First-principles data

- InGaZnO<sub>4</sub> with an amorphous structure, Ga atom (bonded to 4 O; 3.97 Å from the defect) at interstitial H (charge -1; as H on metal; nearest metals Zn at 1.6 Å, Zn at 1.7 Å, Ga at 2.5 Å, Ga at 2.8 Å and In at 3.5 Å): LAK on r²SCAN geometries (remark: such values missed their lab check; a learned potential made the glass; usually not the lowest form at this charge; includes a lasting rearrangement of the glass) C_Q(⁷¹Ga) 14.3 MHz